Compound & Symmetry & Functional & Ir-site bond length averaged over the 12 nearest neighbours [angstrom] \\
\hline
Co$_2$Ag$_2$Ir$_3$ & Cm, #8 & PBEsol & 2.708 \\
Ir$_2$Ni$_2$Ge$_3$Si & Pm, #6 & r²SCAN & 2.788 \\